First-principles data

[r2SCAN+rVV10] MgLa2Ni4Ge3 (P-4m2), neutral Ni-on-La antisite, 30-atom cell: density of states within about 0.4 eV of the Fermi level = 0.659 states/eV per atom